## monoclinic CsAsF₄ (cesium tetrafluoroarsenite) (P2₁)
HSE06 results
optical dielectric constant: 2.12
refractive index: 1.45
Δn: 0.060
reflectance R (hν < E_g): 0.034
electronic polarizability volume: 8.11 Å³ per formula unit